Calculations on an O vacancy with added 2 H near the interface of SiO2 on Si0.75Ge0.25(001) strained to Si (0.3 Å into the Si0.75Ge0.25 from interface 1) with HSE06 (remark: one site in one model) yield a net magnetic moment (spin only) in charge state +2 of 0.00 Bohr magnetons.